First-principles data

Crystal  Symmetry  System  measured  Method  Remark  Result
spinel CdAl2O4  Fd-3m  -  -  evGW0@r2SCAN  -  calculated minimum direct band gap 5.181 eV
rock salt cadmium sulfide  -  uniaxial strain ∥ [110]: +0.5%  unstrained CdS (hexagonal, P63mc): band gap 2.42 eV  sX-LDA  -  calculated minimum direct band gap 2.188 eV
BeMgGe2P4  I-4  -  -  HSEsol  -  calculated minimum direct band gap 1.920 eV
SrBaS2O8  R-3  pressurized to 5 GPa  -  PBEsol0+SOC  -  calculated minimum direct band gap 9.103 eV
Sn2PbMgTe4  P2/m  -  -  r2SCAN+SOC  doubtful: the gap is so narrow that the bands may be crossed or inverted  calculated minimum direct band gap 0.086 eV
cesium hydrosulfide  P2_1/m  +1% biaxial strain in (010), no Poisson relaxation  -  HSE06  -  calculated minimum direct band gap 4.212 eV
GeSe2  I-42d  -1.5% biaxial strain in the (110) plane  unstrained GeSe2 (P21/c): band gap 2.5 eV (crystalline)  rVV10  doubtful: it relaxed to a cell whose proportions differ from the given one's by over 8%  calculated minimum direct band gap 1.143 eV
In2BaTeSe3  C2  -1% isotropic strain within the (100) plane  -  rVV10  -  calculated minimum direct band gap 1.693 eV
Rb2CaThS4  P2/m  -  -  DD-r2SCANH+SOC  -  calculated minimum direct band gap 4.196 eV
MgCdTe2  P-4m2  -1.2% biaxial strain in the (001) plane  -  HSE06  -  calculated minimum direct band gap 2.310 eV; E_strained − E_unstrained 1.376 meV atom⁻¹; average in-plane stress (tensile positive) -0.503 GPa
half-Heusler SnPdHf  -  pressurized to 1 GPa  -  HSE06  -  calculated minimum direct band gap 1.768 eV
TaLaCa2O6  R-3  +1.6% biaxial strain in (0001), no Poisson relaxation  -  HSE06  -  calculated minimum direct band gap 5.044 eV
Cd5S4Te  R3m  -  CdS0.8Te0.2 (alloy, wurtzite, P63mc): optical gap 2.0 eV (film, direct allowed transition, optical transmission)  HSE06  -  calculated minimum direct band gap 0.650 eV; orientationally averaged effective hole mass (harmonic average) 0.328 m₀
InScN2  P2/m  -  -  HSE06  -  calculated minimum direct band gap 2.760 eV
BiCoS  Pmn2_1  -  -  HSE06  doubtful  calculated minimum direct band gap 0.536 eV
CdSb2  Pna21  -  -  EV93  -  calculated minimum direct band gap 0.904 eV